Computed values

Task: estimate the RPBE result for the Cl interstitial in Ni2Si (Pnma) (remark: not checked against measurements).
Answer: formation energy relative to the most stable Cl site in the extreme Ni-rich limit, where a native defect has zero formation energy 3.39 eV, formation energy relative to the most stable Cl site in the extreme Si-rich limit, where a native defect has zero formation energy 2.01 eV and formation energy relative to the most stable Cl site, at the midpoint of the chemical potential range 2.36 eV

Q: What does hybrid DFT (HSE06) give for C on O's site next to a vacancy of O in α-Al2O3 (R-3c) (in the lowest form on its migration path) (remark: a rival form or path lies close; not checked against measurements)?
A: The lowest eigenvalue of the elastic dipole tensor in charge state -2, with the Fermi level at the VBM (positive for lattice expansion) is 4.9 eV, the intermediate principal value of the elastic dipole tensor (positive = expansive) for charge state -2, Fermi level at the VBM is 21.5 eV and the highest elastic dipole principal value for the defect with charge -2, Fermi level at the top of the valence band (expansion positive) is 24.0 eV.

Q: What does r2SCAN+rVV10//rev-vdW-DF2 give for the reaction P2* → 2 P* on Al/Sc-terminated Al3Sc(111) (remark: not checked against measurements)?
A: The ΔE of reaction with adsorbates at infinite separation is -0.92 eV.

Q: What does harmonic transition-state theory on r2SCAN+rVV10//rev-vdW-DF2 give for the reaction Pt(MeCp)(CH3)2* → Pt(MeCp)(CH3)* + CH3* on Si-terminated PtSi(011) (axes b < a < c) (remark: the same calculation in rev-vdW-DF2 missed its lab check on barriers; the barrier may be far too high, as the path may not begin at the reactant's lowest pose)?
A: The decadic logarithm of the forward rate coefficient in s⁻¹ at 200 °C is 5.1, the decadic logarithm of the forward rate coefficient in s⁻¹ at 300 °C is 6.6, the decadic logarithm of the forward rate coefficient in s⁻¹ at 400 °C is 7.6 and the log10 of the reverse rate coefficient in s⁻¹ per surface site at 300 °C, for unit coverages of the reacting species is -5.3.

Task: estimate the rev-vdW-DF2//r2SCAN+rVV10 result for the removal of one surface atom as AlF3(g) on F-covered Al(111) at a coverage of 29.0 F atoms/nm², starting from the clean surface (in-plane supercell area: 0.83 nm2) (remark: not checked against measurements; a rebuilt layer, which a real surface needn't reach; an upper bound).
Answer: energy required for removal at the least strongly held site found, any ligands being taken from the surface 4.97 eV

Q: What does RPBE//rev-vdW-DF2 give for the elementary step SiC* -> C* + Si* on the Rh(211) surface?
A: The intrinsic activation energy of the surface step, from the adsorbed reactant is 0.49 eV.

Q: What does ωB97M-V//ωB97X-D3(BJ) give for gaseous BMe2(NSi2H6) (name: (disilylamino)dimethylborane) (remark: the ion is at best metastable)?
A: The B 2p contribution to the orbital occupied by the extra electron at the optimized anion geometry is 43 %, the H 1s contribution to the orbital occupied by the extra electron at the optimized anion geometry is 21 %, the Si 3p contribution to the orbital occupied by the extra electron at the optimized anion geometry is 12 %, the excess-electron orbital weight outside the occupied free-atom shells (relaxed anion) is 12 % and the rms radius of the added electron's orbital at the anion equilibrium geometry is 2.1 Å.

Task: estimate the DFT (r2SCAN) result for interstitial oxygen in amorphous indium gallium zinc oxide (In:Ga:Zn = 10:1:1) (at a site where it rests at charge 0 as a peroxide ion, with O bonded to Ga at 1.86 Å, In at 2.40 Å, and O bonded to Zn at 2.19 Å, In at 2.20 Å, In at 2.22 Å) (remark: a learned potential made the glass; not checked against measurements, and a related check on crystals missed; the RPA puts such levels lower in energy; one site in one model).
Answer: (0/2-) level's depth below the conduction band minimum 0.79 eV

Q: What does DFT (r2SCAN) give for an In atom (bonded to 5 O; to 6 O without the defect; 2.35 Å from the defect) at an O vacancy holding one H (charge +1; as H on metal; the missing O was bonded to 3 In and 1 Zn; nearest metals Zn at 1.9 Å, In at 2.1 Å, In at 2.2 Å, In at 2.4 Å and In at 3.6 Å) in a-InGaZnO (In:Ga:Zn = 4:1:1) (remark: not checked against measurements; a learned potential made the glass; without the cell's charged background, about 0.2 eV higher per unit of positive charge; with the core hole its sign may differ)?
A: The initial-state ΔBE(In 1s) vs. the In mean in the defect-free film is 0.56 eV and the initial-state In 1s core-level shift (CLS) from the same atom's binding energy in the pristine structure is 0.41 eV.

Task: estimate the r2SCAN+rVV10 result for the antipolar o-phase of HfO2 with space group P 2_1/b 2_1/c 2_1/a (Pbca) (coherent with the (011) plane of the polar phase at 0% biaxial strain, in its own most stable orientation) (remark: not checked against measurements).
Answer: computed band gap 4.89 eV

Task: estimate the PBEsol at r2SCAN's lattice result for Zn on Si's site next to interstitial H in diamond cubic Si (Fd-3m) (charge 0, C1 but nearly Cs symmetry).
Answer: H–Si bond length at the defect (64-site supercell, single k-point) 1.556 Å

Q: What does DFT (r2SCAN) give for Ti2CdC (P63/mmc)?
A: The lattice parameter a is 3.087 Å and the c-axis length is 14.460 Å.
In the lab, it shows a = 3.1, c = 14.41 Å (MAX phase).